bare RuAl(110) surface, F atom (bonded to C; one of 2 alike) of intact adsorbed CF2, coverage 1.00 per nm² by r2SCAN ΔSCF on r2SCAN+rVV10 geometries (remark: its lab check passed, but had no case like this; at best metastable, as a reacted form is lower) -> EB(F 1s) (EF = 0, calibrated to one experimental line) 685.26 eV
NiSi2, A step (close-packed, with a square microfacet) on the (111) surface, fluorite structure, unreconstructed, terrace ending in a whole Si-Ni-Si layer, one layer high, from the vicinal (223) surface with terraces 15.4 Å wide, second lowest-energy edge termination in PBEsol at midway chemical potentials, whose least coordinated atom is Si with 5 neighbours, with 1 more Si atom per period than the crystal and its terraces would have, for the Si atom with 5 neighbours within 2.80 Å by DFT-PBEsol -> outward displacement from the bulk position normal to the vicinal surface -0.29 Å, average bond length change relative to bulk -3.0 %
a-Si₃N₄ with 4.3 F/nm² and 4.3 NH/nm², RuO4 adsorbed, 1.16 nm² cell by transition-state theory on r2SCAN+rVV10 (remark: not checked against measurements; one patch of a glass that a learned potential made; the slab has a lower form) -> Ea(molecular desorption, 250 °C) in the Arrhenius rate law 0.47 eV, log10 of the pre-exponential for desorption of the adsorbed molecule without reaction, in s⁻¹, at 250 °C 15.2, decadic logarithm of the molecular desorption rate constant in s⁻¹ at 150 °C 9.6, decadic logarithm of the molecular desorption rate constant in s⁻¹ at 250 °C 10.7, decadic logarithm of the molecular desorption rate constant in s⁻¹ at 350 °C 11.4, decadic logarithm of the molecular desorption rate constant in s⁻¹ at 450 °C 11.9
underdense amorphous InGaZnO₄ of density 4.75 g/cm³, hydroxyl's H at interstitial H (charge -1; with two electrons trapped on metals) by HSE06 on r2SCAN geometries (remark: such values missed their lab check, which had only other elements; a learned potential made the glass; some sites may ionize in a larger cell; some sites include a lasting rearrangement of the glass; most sites are probably less stable than at charge +1) -> size of the quadrupole coupling C_Q of ²H (mean over the 5 sites where its O is bonded to 1 In, 1 Ga and 1 Zn) 0.285 MHz, ²H C_Q magnitude (mean of the 6 sites on O bonded to 1 In and 1 Zn) 0.258 MHz, ²H C_Q magnitude (mean of the 3 sites on O bonded to 1 In and 2 Zn) 0.290 MHz
restructured clean m-HfO₂(001) after adsorption of 8.5 HBr molecules per nm², 1.05 nm² cell by r2SCAN+rVV10 (remark: a rebuilt layer, which a real surface needn't reach) -> average Bader charge before modification on lifted surface Hf bonded to 5 added Br 2.65 e, average Bader charge after modification on lifted surface Hf bonded to 5 added Br 2.37 e, mean bond length before surface treatment for the retained back bonds to oxygen of a lifted surface hafnium atom binding 5 added Br 1.927 Å, d_avg of uncleaved hafnium–oxygen back bonds once the surface is modified (lifted surface Hf carrying 5 added Br) 2.141 Å
amorphous Si₄₆N₃₂C₂₆H₂₈ (SiCN:H, [H] = 21 at.%), one NO molecule, at one cell's bottleneck, in a ring of 9 Si, 4 C and 5 N atoms, centred 1.43 Å from the nearest atom of the undisturbed glass, closest contact N to H 1.84 Å, at the transition state by r2SCAN+rVV10 (remark: the glass is a bond-switching model; the search can miss sites where the gas takes an electron or reacts; for the intact gas, which may also react with the glass) -> total Bader charge of the molecule -0.12 e, guest-to-free-molecule spin moment ratio 0.92, bond distance within the molecule 1.165 Å, maximum displacement d_max of any glass atom 0.91 Å, strain energy stored in the glass 0.83 eV
Au (single atom) / free-standing pristine 1L 1H-MoS₂ by RPBE on r2SCAN+rVV10 geometries (remark: not checked against measurements) -> through-sheet diffusion barrier from where the atom lands 6.89 eV
gaseous W(OH)4, name: tetrahydroxotungsten by r2SCAN-D4//ωB97X-D3(BJ) (remark: not checked against measurements) -> ionization energy without geometry relaxation 6.97 eV, adiabatic ionization energy (AIE) 6.40 eV, AEA 0.54 eV, vertical detachment energy of the anion 1.27 eV
the reaction Sc(CH3C(O)CHC(CH2)O)(acac)* → Sc(acac)* + CH3C(O)CHC(CH2)O* on Al/Sc-terminated Al3Sc(111), acac: acetylacetonate by RPBE//rev-vdW-DF2 -> ETS − EIS, with the adsorbed reactant as initial state 1.64 eV
the reaction CH3CH2CH2CH3* → CH3CH2CH2CH2* + H* on Co(0001) by optB88-vdW//rev-vdW-DF2 (remark: not checked against measurements) -> reaction energy with each species adsorbed separately 0.18 eV
a-In–Ga–Zn–O with cation ratio In:Ga:Zn = 1:3:2, O atom (bonded to 1 In and 2 Ga; 3.55 Å from the defect) at an O vacancy (charge +2; the missing O was bonded to 2 In and 1 Zn; nearest metals In at 2.2 Å, In at 2.5 Å, Zn at 2.7 Å, Ga at 3.4 Å and Ga at 3.5 Å) by LAK on r2SCAN geometries (remark: such values missed their lab check; a learned potential made the glass; includes a lasting rearrangement of the glass) -> ¹⁷O quadrupole coupling constant (C_Q) -2.62 MHz
gaseous RhF(OH), name: fluoro(hydroxo)rhodium by ωB97M-V without VV10//ωB97X-D3(BJ) (remark: not checked against measurements) -> orientationally averaged static electronic polarizability 5.58 Å^3
osmium [No. 194], freestanding [10-10]-oriented nanowire, 1.16 nm in diameter,, 36 atoms per repeat by PBEsol on rescaled r2SCAN geometries (remark: functionals differ widely on its moments) -> maximum atomic magnetic moment 0.00 μB
amorphous ternary oxide containing indium and gallium in a mole ratio of 1 to 1, H atom (neighbours Ga at 1.64 Å (which has 4 O), In at 2.09 Å (5 O); nearest O at 2.48 and 2.54 Å) at an O vacancy holding one H (charge -1; as H on metal; the missing O was bonded to 1 In and 2 Ga; nearest metals In at 1.5 Å, Ga at 1.7 Å, Ga at 2.7 Å, Ga at 3.5 Å and In at 3.7 Å) by LAK on r2SCAN geometries (remark: such values missed their lab check, which had only other elements; a learned potential made the glass; metals trap two of the electrons, and in HSE06 such forms are almost never as stable as charge +1) -> ²H C_Q 0.071 MHz, electric-field-gradient (EFG) asymmetry η 0.17
hafnium(III) iodide [No. 193], r2SCAN structure by LAK + Boltzmann transport with a constant relaxation time (remark: the same calculation in r2SCAN missed its lab check on Hall coefficients for a constant mean free path; without dispersion, so weakly bound layers or chains may lie too far apart; so anisotropic that a polycrystal's value can lie far from the mean) -> ordinary RH (B ∥ a, B → 0, 295 K) -1.87 ×10⁻¹⁰ m³/C, RH (ordinary, B → 0, B ∥ c, T = 295 K, negative if electron-like) -181 ×10⁻¹⁰ m³/C, ordinary RH at 295 K (low-field limit, directional average, negative if electron-like) -61.4 ×10⁻¹⁰ m³/C
a-In–Ga–Zn–O with cation ratio In:Ga:Zn = 2:2:1, O atom (bonded to 1 In, 1 Ga and 1 Zn at 1.86 to 2.14 Å), defect-free, quenched sample 2 by r2SCAN with semicore states (remark: such values missed their lab check; a learned potential made the glass) -> ¹⁷O quadrupole coupling constant (C_Q) 4.63 MHz
amorphous ternary oxide containing indium and gallium in a mole ratio of 1 to 5, Ga atom (bonded to 5 O at 1.90 to 1.95 Å), defect-free, quenched sample 1 by DFT-r2SCAN (remark: such values missed their lab check; a learned potential made the glass) -> quadrupole interaction constant C_Q of the ⁷¹Ga nucleus 13.7 MHz, electric-field-gradient (EFG) asymmetry η 0.49
pristine iridium (111) substrate, F atom (bonded to Mo, and to Ir of the surface; one of 3 alike) of intact adsorbed MoF6, coverage 0.98 per nm² by r2SCAN ΔSCF on r2SCAN+rVV10 geometries (remark: not checked against measurements; partly dissociated, with a bond stretched by over 18%) -> ΔEB(F 1s) relative to Mo-bonded F in MoF₆ gas with the surface's pre-adsorption work function added -4.61 eV, initial-state contribution to the F 1s core-level shift relative to F bonded to Mo in gas-phase MoF₆, with the work function of the adsorbate-free surface added -1.77 eV, final-state contribution to the F 1s core-level shift relative to F bonded to Mo in gas-phase MoF₆, with the work function of the adsorbate-free surface added -2.84 eV
gas-phase reaction MnCp(vtms)(CO)2 → MnCp(CO)2 + SiMe3(vinyl), vtms: vinyltrimethylsilane by PBE0-D3(BJ) -> shortest Mn-C bond length to the leaving ligand in the reactant 2.121 Å, longest Mn–C distance to the leaving group in the reactant 2.158 Å, total bond order to the leaving ligand (Wiberg-Mayer analysis) 0.85, Bader charge of the leaving ligand in the reactant -0.15 e, vertical electronic dissociation energy (unrelaxed fragments) 222 kJ/mol
amorphous In2O3, O atom (bonded to 4 In; 2.67 Å from the defect) at an O vacancy (charge 0; the missing O was bonded to 4 In; nearest metals In at 1.6 Å, In at 2.1 Å, In at 2.1 Å and In at 2.7 Å) by DFT-r2SCAN (remark: not checked against measurements; a learned potential made the glass; it may ionize in a larger cell; with the core hole its sign may differ) -> O 1s XPS binding energy shift (initial-state approximation) referenced to the mean of all O sites in the defect-free film -0.01 eV, initial-state chemical shift of the O 1s XPS binding energy from the same atom's defect-free value 0.09 eV
the gas-phase reaction InCl2(OEt) → InCl2(OH) + C2H4 by r2SCAN-D4//PBE0-D3(BJ) (remark: not checked against measurements) -> reaction enthalpy ΔHr at T = 298 K 61.5 kJ/mol
HBr adsorbed on Si/Ti-terminated C54-TiSi2(131) (axes a < b < c) by detailed balance with unit sticking on r2SCAN+rVV10//rev-vdW-DF2 (remark: the same calculation in rev-vdW-DF2 missed its lab check on binding energies; some starts fell apart, so it may be short-lived) -> log10 k_des(200 °C) in s⁻¹ 12.6, log10 k_des(300 °C) in s⁻¹ 12.9, log10 k_des(400 °C) in s⁻¹ 13.0
O atom adsorbed on the clean Ni(111) surface, coverage 1.20 per nm² by rev-vdW-DF2 -> shortest adsorbate–surface O–Ni distance 1.82 Å
clean (0001) surface of ruthenium, reaction Ru(dmbd)(CO)3 → C9H9O3Ru* + H* (by C-H scission; Ru(dmbd)(CO)3 = tricarbonyl(2,3-dimethylbutadiene)ruthenium) at a full inhibitor layer of pyridine (bound by pyridine → pyridine*; 2.5 per nm²), 1.57 nm² cell, gas at 10 Pa by transition-state theory on rev-vdW-DF2//r2SCAN+rVV10 (remark: not checked against measurements; assumes that the H is carried off; with estimated vibrations) -> log10(r_net / s⁻¹) per site at 150 °C, competing reactions neglected -20.1, log10(r_net / s⁻¹) per site at 250 °C, competing reactions neglected -16.8, log10(r_net / s⁻¹) per site at 350 °C, competing reactions neglected -14.5
interstitial O₂ in amorphous In-Zn-O (In:Zn = 1:2) by DFT-r2SCAN (remark: a learned potential made the glass; not checked against measurements, and a related check on crystals missed) -> standard deviation over sites beside voids of the effective correlation energy U 0.40 eV
wurtzite ZnO [P63mc], vacancy of Zn, charge -1, spin 1/2, about Cs symmetry, nucleus: Zn with 4 O at 1.94 to 2.00 Å, 2.0 Å from the atom with the most spin, mean of 2 alike by r2SCAN on HSE06 geometries (remark: the isotropic part lacks core polarization) -> isotropic hyperfine coupling constant of ⁶⁷Zn -18.0 MHz, b(⁶⁷Zn) (hyperfine convention A∥ = a + 2b) -1.92 MHz
the reaction SiH2CH2CHCH2* → CH2CHCH2* + SiH2* on Co/Si-terminated CoSi2(110) by rev-vdW-DF2 (remark: not checked against measurements) -> reaction energy with each species adsorbed separately 0.41 eV
otherwise H-covered Si(001)-2×1 with rebonded SB steps, reaction SiCl2(g) → SiCl2* (addition to dangling bonds; the Si atom bridges the two sites) at two neighbouring rebonded atoms at a step's foot (bare Si and bare Si), 4.73 nm² cell by HSE06-D3(BJ)//r2SCAN+rVV10 (remark: not checked against measurements) -> reaction energy ΔE, separated reactants → product -3.40 eV
gaseous Re(OH)3, name: trihydroxorhenium by B2GP-PLYP-D3(BJ)//ωB97X-D3(BJ) (remark: not checked against measurements; a ground state's spin is unsure) -> adiabatic ionization energy (AIE) 7.53 eV
pristine aluminum (111) substrate, surface Al atom (bonded to 9 Al, and to N of the adsorbate; 0.2 Å above the adsorbate-free surface's top heavy atom; one of 2 alike) beside intact adsorbed NH2, coverage 0.91 per nm² by r2SCAN on r2SCAN+rVV10 geometries -> ground-state q_Bader(Al) 0.64 e, Q_Bader of Al (final state, incl. core-hole charge) -0.57 e
a-In–Ga–Zn–O with cation ratio In:Ga:Zn = 10:1:1, O atom (bonded to 3 In; 1.75 Å from the defect) at an O vacancy (charge +2; the missing O was bonded to 3 In; nearest metals In at 1.7 Å, In at 2.3 Å, In at 2.4 Å, In at 3.1 Å and In at 3.3 Å) by LAK on r2SCAN geometries (remark: such values missed their lab check; a learned potential made the glass; includes a lasting rearrangement of the glass) -> ¹⁷O quadrupole coupling constant (C_Q) 4.61 MHz
wurtzite AlN with Lu on 25% of the cation sites, stress-free, one quasi-random Al36Lu12N48 cell, uniform polarization reversal through the layered hexagonal structure by r2SCAN+rVV10 (remark: not checked against measurements) -> switching barrier Eb 191.9 meV per formula unit, E_reversed − E_initial (dopants fixed in place) 7.8 meV per formula unit, Ps along c (ΔP/2) 115.1 μC/cm2